Simulation summary

[PBEsol ΔSCF on r²SCAN+rVV10 geometries] hydroxylated monoclinic ZrO2(001) surface (7.5 bridging OH/nm²), surface Zr atom (bonded to 6 O, and to N of the adsorbate; 1.0 Å below the adsorbate-free surface's top heavy atom) beside the adsorbed product of the step O-H* + ZrCp(NMe2)3 → O-Zr(C5H5)(NMe2)2* + HNMe2, coverage 0.93 per nm² (remark: its lab check passed, but had no case like this; the product may have lower forms; less sure for a transition metal in a compound): core-level Zr 3d5/2 binding-energy shift (relative to the substrate's own line) = -0.09 eV